Within r²SCAN, Mg6TiO8 [Fm-3m, #225] is found to have an electronic permittivity by r2SCAN of 3.31.

Within r2SCANh, NdBiO2Cl2 [P4mm, #99] is found to have an electronic permittivity of 4.64, a lowest optical vibration at Γ of 75 cm⁻¹ and a highest vibration at Γ, with the longitudinal shift of 550 cm⁻¹.